- reactant complex of the gas-phase ligand exchange AlH(CH3)2 + Al(N(CH3)2)3 → Al(N(CH3)2)(CH3)2 + AlH(N(CH3)2)2, singlet: ωB97X-D3(BJ) entropy at 298 K and 1 bar relative to the separated reactants -191.1 J/(mol K), Al-Al distance (additional bond between the two reactants) 2.67 Å, Al-Al Mayer bond order (additional bond between the two reactants) 0.14, C-Al distance (additional bond between the two reactants) 2.13 Å, C-Al Mayer bond order (additional bond between the two reactants) 0.66, total Hirshfeld charge on the first reactant's atoms -0.02 e
- pre-reaction complex of the gas-phase protolysis Ti(NH₂)₂I₂ + NH₃ → Ti(NH₂)₃I + HI, singlet: ωB97X-D3(BJ) entropy at 298 K and 1 bar relative to the separated reactants -152.4 J/(mol K), total Hirshfeld charge on the first reactant's atoms -0.23 e
- pre-reaction complex of the gas-phase protolysis InFI₂ + HI → InI₃ + HF, singlet: ωB97X-D3(BJ) entropy at 298 K and 1 bar relative to the separated reactants -125.6 J/(mol K), total Hirshfeld charge on the first reactant's atoms -0.27 e
- complex formed by Ta(CH₃)₃Cl₂ and SiH₃N(CH₃)₂ in the gas phase before they exchange ligands to produce Ta(N(CH₃)₂)(CH₃)₃Cl and SiH₃Cl, singlet: ωB97X-D3(BJ) entropy at 298 K and 1 bar relative to the separated reactants -210.4 J/(mol K), total Hirshfeld charge on the first reactant's atoms -0.13 e
- pre-reaction complex of Ni(acac)2 with (CH₃)₃CNH₂ in the gas-phase protolysis giving Ni((CH₃)₃CNH)(acac) and Hacac, triplet; Hacac: acetylacetone (enol), acac: acetylacetonate: ωB97X-D3(BJ) (ωB97X-V for some structures) (remark: a ground state's spin is unsure) entropy at 298 K and 1 bar relative to the separated reactants -184.7 J/(mol K)
- the reactant complex of the gas-phase protolysis NbBr5 + (CH3)3CNH2 → Nb((CH3)3CNH)Br4 + HBr, singlet: ωB97X-D3(BJ) entropy at 298 K and 1 bar relative to the separated reactants -184.8 J/(mol K), total Hirshfeld charge on the first reactant's atoms -0.17 e
- product complex for the gas-phase ligand-exchange reaction IrH₃F₃ + AlH₃ → IrH₄F₂ + AlH₂F, quartet: ωB97X-D3(BJ) (remark: a species has a lower, rearranged form; a species is a high-lying quartet, not what would really form) entropy at 298 K and 1 bar relative to the separated reactants -118.9 J/(mol K)
- reactant complex of the gas-phase abstraction TiCpCl3 + GeH3 → TiCpCl2 + GeH3Cl, doublet: ωB97X-D3(BJ) entropy at 298 K and 1 bar relative to the separated reactants -131.4 J/(mol K), total Hirshfeld charge on the first reactant's atoms 0.03 e, net spin population on the first reactant's atoms 0.05
- reactant adduct in the vapor-phase ligand-exchange step Ta(CH₃)₃Cl₂ + GeH₄ → TaH(CH₃)₃Cl + GeH₃Cl, singlet: ωB97X-D3(BJ) entropy at 298 K and 1 bar relative to the separated reactants -112.4 J/(mol K), total Hirshfeld charge on the first reactant's atoms 0.00 e
- reactant complex of the gas-phase oxidative addition Ir(hfac)(CO) + HI → IrH(hfac)I(CO), singlet; hfac: hexafluoroacetylacetonate: ωB97X-D3(BJ) entropy at 298 K and 1 bar relative to the separated reactants -138.5 J/(mol K), total Hirshfeld charge on the first reactant's atoms -0.31 e
- intermediate of the gas-phase ligand exchange Ir(cod)Cp + AlH3 → IrH(cod) + AlH2Cp, singlet, with both the old and the new bonds; cod: 1,5-cyclooctadiene: ωB97X-D3(BJ) entropy at 298 K and 1 bar relative to the separated reactants -168.8 J/(mol K), Ir-Al distance (additional bond between the two reactants) 2.42 Å, Ir-Al Mayer bond order (additional bond between the two reactants) 0.59, Ir-H distance (additional bond between the two reactants) 1.75 Å, Ir-H Mayer bond order (additional bond between the two reactants) 0.45, total Hirshfeld charge on the first reactant's atoms -0.13 e
- reactant complex of the gas-phase reaction CoCp(CO) + Si(OOH)(OSiH3)3 → CoH(OOSi(OSiH3)3)Cp(CO), triplet; second reactant: a molecular model of a hydroperoxide; surface modeled: silica: ωB97X-D3(BJ) entropy at 298 K and 1 bar relative to the separated reactants -196.7 J/(mol K), Co-O distance (additional bond between the two reactants) 2.23 Å, Co-O Mayer bond order (additional bond between the two reactants) 0.17, total Hirshfeld charge on the first reactant's atoms -0.07 e, net spin population on the first reactant's atoms 1.95
- IrF₆·CH₃C(O)OH adduct preceding gas-phase protolysis to Ir(CH₃C(O)O)F₅ and HF, quartet: ωB97X-D3(BJ) entropy at 298 K and 1 bar relative to the separated reactants -133.1 J/(mol K), total Hirshfeld charge on the first reactant's atoms -0.52 e, net spin population on the first reactant's atoms 2.00
- the reactant complex of the gas-phase abstraction Ru(acac)2(CO)2 + CH3 → Ru(CH3C(O)CHC(CH2)O)(acac)(CO)2 + CH4, doublet; acac: acetylacetonate: ωB97X-D3(BJ) entropy at 298 K and 1 bar relative to the separated reactants -94.8 J/(mol K), total Hirshfeld charge on the first reactant's atoms 0.01 e, net spin population on the first reactant's atoms 0.04
- intermediate of the gas-phase protolysis Sc(Me-amd)Cp2 + HCl → ScCp2Cl + HMe-amd, singlet, whose only reacting bonds are the old Sc-N and the new H-N; HMe-amd: N,N'-dimethylacetamidine, Me-amd: N,N'-dimethylacetamidinate: ωB97X-D3(BJ) entropy at 298 K and 1 bar relative to the separated reactants -166.6 J/(mol K), total Hirshfeld charge on the first reactant's atoms 0.45 e
- intermediate complex on the reactant side of the transition state for the gas-phase insertion SiCl(CH₃)₃ + GeH₂ → CH₃GeH₂SiCl(CH₃)CH₃, singlet: ωB97X-D3(BJ) entropy at 298 K and 1 bar relative to the separated reactants -130.7 J/(mol K), Cl-Ge distance (additional bond between the two reactants) 2.62 Å, Cl-Ge Mayer bond order (additional bond between the two reactants) 0.32, total Hirshfeld charge on the first reactant's atoms 0.19 e
- intermediate of the gas-phase ligand exchange In(CH3)3 + Al(N(CH3)2)3 → In(N(CH3)2)(CH3)2 + Al(N(CH3)2)2(CH3), singlet, with both the old and the new bonds: ωB97X-D3(BJ) entropy at 298 K and 1 bar relative to the separated reactants -199.7 J/(mol K), total Hirshfeld charge on the first reactant's atoms 0.09 e
- reactant adduct of the vapor-phase abstraction step Nb(CH₃)₃Cl₂ + NH₂ → Nb(CH₂)(CH₃)₂Cl₂ + NH₃, doublet: ωB97X-D3(BJ) entropy at 298 K and 1 bar relative to the separated reactants -145.9 J/(mol K), Nb-N distance (additional bond between the two reactants) 2.15 Å, Nb-N Mayer bond order (additional bond between the two reactants) 0.63, total Hirshfeld charge on the first reactant's atoms -0.12 e, net spin population on the first reactant's atoms 0.26
- reactant complex of the gas-phase abstraction Ru(C6H6)(chd) + F → Ru(cyclo[CH2CHCHCHCHCH])(C6H6) + HF, doublet; chd: 1,3-cyclohexadiene: ωB97X-D3(BJ) entropy at 298 K and 1 bar relative to the separated reactants -101.7 J/(mol K), Ru-F distance (additional bond between the two reactants) 1.94 Å, Ru-F Mayer bond order (additional bond between the two reactants) 0.61, total Hirshfeld charge on the first reactant's atoms 0.39 e, net spin population on the first reactant's atoms 0.94
- the reactant complex of the gas-phase reaction MoH2Cp2 + HOSiH2OSiH2OH → MoH(OSiH2OSiH2OH)Cp2 + H2, singlet; path: direct proton transfer from the second OH; second reactant: a molecular model of a pair of neighbouring silanols; surface modeled: silica: ωB97X-D3(BJ) entropy at 298 K and 1 bar relative to the separated reactants -185.4 J/(mol K), total Hirshfeld charge on the first reactant's atoms 0.20 e
- product complex of the gas-phase reaction Si(CH3)2(N(CH3)2)2 + Si(OH)3(Si(OH)3) → Si(CH3)2(N(CH3)2)(Si(OH)3) + Si(OH)3(N(CH3)2), singlet; second reactant: a molecular model of an oxygen vacancy, which is an Si-Si bond; surface modeled: silica: ωB97X-D3(BJ) entropy at 298 K and 1 bar relative to the separated reactants -208.9 J/(mol K), N-H distance (additional bond between the two reactants) 1.74 Å, N-H Mayer bond order (additional bond between the two reactants) 0.13, total Hirshfeld charge on the first reactant's atoms 0.12 e
- intermediate in the gas-phase ligand-exchange reaction NbI₅ + Al(C₂H₅)₃ → Nb(C₂H₅)I₄ + Al(C₂H₅)₂I, singlet, with both the old and the new bonds: ωB97X-D3(BJ) entropy at 298 K and 1 bar relative to the separated reactants -216.5 J/(mol K), Nb-H distance (additional bond between the two reactants) 2.15 Å, Nb-H Mayer bond order (additional bond between the two reactants) 0.17, total Hirshfeld charge on the first reactant's atoms 0.15 e
- reactant complex of the gas-phase ligand exchange Ni(CH2CHCH2)Cp + In(CH3)3 → Ni(CH3)Cp + In(CH2CHCH2)(CH3)2, singlet: ωB97X-D3(BJ) entropy at 298 K and 1 bar relative to the separated reactants -197.9 J/(mol K), total Hirshfeld charge on the first reactant's atoms 0.16 e
- intermediate in the gas-phase ligand-exchange reaction Mo(CH₂CHCH₂)₄ + AlH₃ → MoH(CH₂CHCH₂)₃ + AlH₂(CH₂CHCH₂), singlet, with both the old and the new bonds: ωB97X-D3(BJ) entropy at 298 K and 1 bar relative to the separated reactants -129.4 J/(mol K), Mo-Al distance (additional bond between the two reactants) 3.35 Å, Mo-Al Mayer bond order (additional bond between the two reactants) 0.23, total Hirshfeld charge on the first reactant's atoms 0.16 e